Calculated properties

Boltzmann equation in r2SCAN+U run on FeSbO4 (space group Cmmm, No. 65), temperature: 300 (remark: without scattering by spins) finished: average lattice thermal conductivity at 300 K (r2SCAN+U) = 29.2 W/mK, minimum over directions of the lattice thermal conductivity κl at 300 K from Boltzmann transport using r2SCAN with a Hubbard U correction = 18.26 W/mK, ratio of maximum to minimum directional lattice thermal conductivity at 300 K from the Boltzmann transport equation with r2SCAN+U = 2.29
Boltzmann equation in r2SCAN+U run on double perovskite Ca3WO6, temperature: 300 finished: average lattice thermal conductivity at 300 K (r2SCAN+U) = 2.61 W/mK, minimum over directions of the lattice thermal conductivity κl at 300 K from Boltzmann transport using r2SCAN with a Hubbard U correction = 2.49 W/mK, ratio of maximum to minimum directional lattice thermal conductivity at 300 K from the Boltzmann transport equation with r2SCAN+U = 1.10, average frequency-normalised phonon broadening at 300 K at the r2SCAN+U level = 3.9 %, wave-like tunneling fraction of the lattice thermal conductivity at 300 K from the Boltzmann transport equation with r2SCAN+U = 23.98 %
Boltzmann equation in r2SCAN+U run on AlCr(BO3)2 (space group R-3, No. 148), temperature: 300 (remark: without scattering by spins) finished: average lattice thermal conductivity at 300 K (r2SCAN+U) = 41.4 W/mK, minimum over directions of the lattice thermal conductivity κl at 300 K from Boltzmann transport using r2SCAN with a Hubbard U correction = 37.20 W/mK, ratio of maximum to minimum directional lattice thermal conductivity at 300 K from the Boltzmann transport equation with r2SCAN+U = 1.17
Boltzmann equation in r2SCAN+U run on PtTiO4 (space group Cmmm, No. 65), temperature: 300 finished: average lattice thermal conductivity at 300 K (r2SCAN+U) = 28.7 W/mK, minimum over directions of the lattice thermal conductivity κl at 300 K from Boltzmann transport using r2SCAN with a Hubbard U correction = 18.44 W/mK, ratio of maximum to minimum directional lattice thermal conductivity at 300 K from the Boltzmann transport equation with r2SCAN+U = 2.63, mean relative phonon linewidth at 300 K (BTE, r2SCAN+U) = 1.84 %, wave-like tunneling fraction of the lattice thermal conductivity at 300 K from the Boltzmann transport equation with r2SCAN+U = 1.34 %
Boltzmann equation in r2SCAN+U run on BaCu6O4 (space group Pnna, No. 52), temperature: 300 finished: average lattice thermal conductivity at 300 K (r2SCAN+U) = 0.96 W/mK, minimum over directions of the lattice thermal conductivity κl at 300 K from Boltzmann transport using r2SCAN with a Hubbard U correction = 0.77 W/mK, ratio of maximum to minimum directional lattice thermal conductivity at 300 K from the Boltzmann transport equation with r2SCAN+U = 1.43, mean relative phonon linewidth at 300 K (BTE, r2SCAN+U) = 3.85 %, wave-like tunneling fraction of the lattice thermal conductivity at 300 K from the Boltzmann transport equation with r2SCAN+U = 37.23 %
Boltzmann equation in r2SCAN+U run on MgNiO2 (space group R-3m, No. 166), temperature: 300 (remark: without scattering by spins) finished: average lattice thermal conductivity at 300 K (r2SCAN+U) = 25.8 W/mK, minimum over directions of the lattice thermal conductivity κl at 300 K from Boltzmann transport using r2SCAN with a Hubbard U correction = 22.66 W/mK, ratio of maximum to minimum directional lattice thermal conductivity at 300 K from the Boltzmann transport equation with r2SCAN+U = 1.21
Boltzmann equation in r2SCAN+U run on BiMn2O5 (space group Pbam), temperature: 300 (remark: without scattering by spins) finished: average lattice thermal conductivity at 300 K (r2SCAN+U) = 5.54 W/mK, minimum over directions of the lattice thermal conductivity κl at 300 K from Boltzmann transport using r2SCAN with a Hubbard U correction = 4.67 W/mK, ratio of maximum to minimum directional lattice thermal conductivity at 300 K from the Boltzmann transport equation with r2SCAN+U = 1.35
Boltzmann equation in r2SCAN+U run on Tl2Mo4O13 (space group R3, No. 146), temperature: 300 finished: average lattice thermal conductivity at 300 K (r2SCAN+U) = 0.68 W/mK, minimum over directions of the lattice thermal conductivity κl at 300 K from Boltzmann transport using r2SCAN with a Hubbard U correction = 0.34 W/mK, ratio of maximum to minimum directional lattice thermal conductivity at 300 K from the Boltzmann transport equation with r2SCAN+U = 2.53, mean relative phonon linewidth at 300 K (BTE, r2SCAN+U) = 4.40 %, wave-like tunneling fraction of the lattice thermal conductivity at 300 K from the Boltzmann transport equation with r2SCAN+U = 50.00 %
Boltzmann equation in r2SCAN+U run on HfMoO4 (space group C2/m), temperature: 300 (remark: without scattering by spins) finished: average lattice thermal conductivity at 300 K (r2SCAN+U) = 24.3 W/mK, minimum over directions of the lattice thermal conductivity κl at 300 K from Boltzmann transport using r2SCAN with a Hubbard U correction = 17.21 W/mK, ratio of maximum to minimum directional lattice thermal conductivity at 300 K from the Boltzmann transport equation with r2SCAN+U = 2.06
Boltzmann equation in r2SCAN+U run on Zn2W3O8 (space group P63mc, No. 186), temperature: 300 finished: average lattice thermal conductivity at 300 K (r2SCAN+U) = 11.8 W/mK, minimum over directions of the lattice thermal conductivity κl at 300 K from Boltzmann transport using r2SCAN with a Hubbard U correction = 6.88 W/mK, ratio of maximum to minimum directional lattice thermal conductivity at 300 K from the Boltzmann transport equation with r2SCAN+U = 2.07, mean relative phonon linewidth at 300 K (BTE, r2SCAN+U) = 1.09 %, wave-like tunneling fraction of the lattice thermal conductivity at 300 K from the Boltzmann transport equation with r2SCAN+U = 2.02 %
Boltzmann equation in r2SCAN+U run on TiSn2O4 (space group P42/mbc), temperature: 300 finished: average lattice thermal conductivity at 300 K (r2SCAN+U) = 4.01 W/mK, minimum over directions of the lattice thermal conductivity κl at 300 K from Boltzmann transport using r2SCAN with a Hubbard U correction = 2.72 W/mK, ratio of maximum to minimum directional lattice thermal conductivity at 300 K from the Boltzmann transport equation with r2SCAN+U = 2.42, mean relative phonon linewidth at 300 K (BTE, r2SCAN+U) = 4.01 %, wave-like tunneling fraction of the lattice thermal conductivity at 300 K from the Boltzmann transport equation with r2SCAN+U = 12.03 %
Boltzmann equation in r2SCAN+U run on Ag2NiMnO4 (space group P2/m, No. 10), temperature: 300 (remark: without scattering by spins) finished: average lattice thermal conductivity at 300 K (r2SCAN+U) = 22.6 W/mK, minimum over directions of the lattice thermal conductivity κl at 300 K from Boltzmann transport using r2SCAN with a Hubbard U correction = 16.30 W/mK, ratio of maximum to minimum directional lattice thermal conductivity at 300 K from the Boltzmann transport equation with r2SCAN+U = 1.68